Simulation summary

NiNbZrP(010) surface (P2_1/m), thickness t = 3.6 Å by TM (remark: doubtful: it includes the strain energy of another functional's geometry) -> E_surf 2.63 J m-2
Hf5Fe4Cu (P4/mmm), (101) surface, 9.1 Å film by MACE-MPA-0 (machine-learned potential) -> E_surf 2.34 J m-2
CrB-type strontium monogermanide(001) surface (Cmcm), thickness t = 18.6 Å by vdW-DF3-opt2 (remark: doubtful: it includes the strain energy of another functional's geometry) -> E_surf 0.69 J m-2
Al6AgNiPt2(11-20) surface (P3m1), thickness t = 8.4 Å by PET-OMat-S (machine-learned potential) -> E_surf 1.22 J m-2
W2C (P-31m), (11-20) surface, 7.8 Å film by r2SCAN+SOC (remark: doubtful: it includes the strain energy of another functional's geometry) -> E_surf 3.40 J m-2
CoNiAs (P-62m), (10-10) surface, 10.4 Å film by MACE-MPA-0 (machine-learned potential) -> E_surf 1.28 J m-2
Sc2Ag2C (R-3m), (11-20) surface, 9.7 Å film by HSEsol (remark: doubtful: it includes the strain energy of another functional's geometry) -> E_surf 1.44 J m-2
NbHfVC3(11-20) surface (P3m1), thickness t = 6.2 Å by HSE12s (remark: doubtful: it includes the strain energy of another functional's geometry) -> E_surf 3.33 J m-2
ordered Cd0.6Zn0.4Se0.2Te0.8(100) surface (Imm2), thickness t = 8.8 Å by MS0 (remark: doubtful: it includes the strain energy of another functional's geometry) -> E_surf 0.25 J m-2
scheelite-type lutetium lithium fluoride(001) surface, thickness t = 10.5 Å by DFT-r2SCAN -> E_surf 0.83 J m-2
PdRuLaSi2(100) surface (I-4m2), thickness t = 12.3 Å by r2SCAN+SOC (remark: doubtful: it includes the strain energy of another functional's geometry) -> E_surf 1.60 J m-2
NbW (P4/nmm), (100) surface, 11.3 Å film by DFT-PBEsol -> E_surf 2.95 J m-2
Bi2SnBa2(100) surface (P4/mbm), thickness t = 8.4 Å by r2SCAN+SOC (remark: doubtful: it includes the strain energy of another functional's geometry) -> E_surf 0.41 J m-2
CuAg7(100) surface (Cmmm), thickness t = 7.8 Å by PET-OMat-S (machine-learned potential) -> E_surf 0.86 J m-2
Ir8Cu (I4/mmm), (100) surface, 8.1 Å film by DFT-HSE06 (remark: doubtful: it includes the strain energy of another functional's geometry) -> E_surf 3.13 J m-2
ordered Cd0.8Hg0.2O(100) surface (C2/m), thickness t = 19.3 Å by DFT (LDA) (remark: doubtful: it includes the strain energy of another functional's geometry) -> E_surf 1.51 J m-2
ordered Cd0.75Hg0.25S0.5Te0.5(11-20) surface (P3m1), thickness t = 4.4 Å by BEEF-vdW (remark: doubtful: it includes the strain energy of another functional's geometry) -> E_surf 0.17 J m-2
Zn2Ni3Ti(10-10) surface (P-3m1), thickness t = 10.6 Å by MACE-MPA-0 (machine-learned potential) -> E_surf 1.83 J m-2
AuPtLaSi2(100) surface (P4/nmm), thickness t = 12.9 Å by DFT-r2SCAN -> E_surf 1.36 J m-2
CoIr4Ru4(110) surface (I4/mmm), thickness t = 11.3 Å by DFT-HSE06 (remark: doubtful: it includes the strain energy of another functional's geometry) -> E_surf 3.63 J m-2
Ga2HfY2(100) surface (P4/mbm), thickness t = 18.2 Å by HSE12s (remark: doubtful: it includes the strain energy of another functional's geometry) -> E_surf 1.78 J m-2
Ti2Co2Al (P4/mbm), (100) surface, 6.8 Å film by DFT-PBEsol -> E_surf 2.46 J m-2
CuSr2O2Br(11-20) surface (R-3m), thickness t = 4.0 Å by DFT-r2SCAN -> E_surf 0.64 J m-2
TiGeO4(100) surface (I-4m2), thickness t = 3.7 Å by DFT (LDA) (remark: doubtful: it includes the strain energy of another functional's geometry) -> E_surf 0.85 J m-2